Simulation summary

monoclinic ZrO2 [P2_1/c], W substituting for Zr (WZr), charge 0, spin 1, about C1 symmetry, nucleus: Zr with 7 O at 2.06 to 2.26 Å, 3.45 Å from the atom with the most spin
functional: r2SCAN on HSE06 geometries
remark: hardly checked against measurements for such a metal; the isotropic part is numerically unsure by about 3 MHz; the isotropic part lacks core polarization; in a test radical the isotropic part was over 25% off the all-electron value
isotropic ⁹¹Zr hyperfine coupling a: -4.84 MHz

HfZrO4 [Pc], Mg on Hf's site next to Sr on Hf's site, polar orthorhombic phase, Hf and Zr in alternate (001) planes, charge -1, spin 1/2, about C1 symmetry, nucleus: Zr with 7 O at 2.04 to 2.50 Å, 3.46 Å from the atom with the most spin
functional: DD-PBE0 on HSE06 geometries
remark: this charge is never the stable one; the isotropic part is numerically unsure by about 3 MHz; the isotropic part lacks core polarization
isotropic ⁹¹Zr hyperfine coupling a: 4.87 MHz

zircon-type ZrSiO4, pair made of an O monovacancy and F substituting for O (VO–FO), charge 0, spin 1/2, about Cs symmetry, nucleus: Zr with 7 O at 2.08 to 2.29 Å and 1 F at 2.09 Å, 4.37 Å from the atom with the most spin
functional: DD-PBE0 on HSE06 geometries
remark: hardly checked against measurements for such a metal; this charge is never the stable one; much of the isotropic part may be the PAW potential's error; the isotropic part is numerically unsure by about 3 MHz; the orbital term is left out, and may be large; the isotropic part lacks core polarization
isotropic ⁹¹Zr hyperfine coupling a: -9.95 MHz

HfO2 [Pca2_1], pair made of Zr substituting for Hf and Zr substituting for Hf (ZrHf–ZrHf), charge -1, spin 1/2, about C1 symmetry, nucleus: Zr with 7 O at 2.08 to 2.27 Å, part of the defect and with the most spin
functional: PBEsol on HSE06 geometries
remark: hardly checked against measurements for such a metal; much of the isotropic part may be the PAW potential's error; the isotropic part is numerically unsure by about 3 MHz; the electron may be partly the host's own; the orbital term is left out, and may be large; the isotropic part lacks core polarization
isotropic ⁹¹Zr hyperfine coupling a: 35.2 MHz